LiBiCr2O8 (C2) was studied in r2SCAN+rVV10, where its ρ equals 4.68 g cm⁻³, its energy above the lowest-energy combination of other phases equals -6 meV per atom and its cohesive energy equals 4.71 eV per atom.
Tl2Ca3O6 (C2/m) was studied in r2SCAN, where its ρ equals 6.31 g cm⁻³, its energy above the lowest-energy combination of other phases equals 48 meV per atom and its cohesive energy equals 4.58 eV per atom.
Within PBE, BaCu2 (P6/mmm) is found to have a ρ of 5.82 g cm⁻³, an energy above the lowest-energy combination of other phases of 21 meV per atom, a cohesive energy of 3.02 eV per atom and a density of states at the Fermi level of 0.44 per eV per atom.
ReTeSe (F-43m) was studied in r2SCAN+rVV10, where its ρ equals 9.75 g cm⁻³ and its cohesive energy equals 4.71 eV per atom.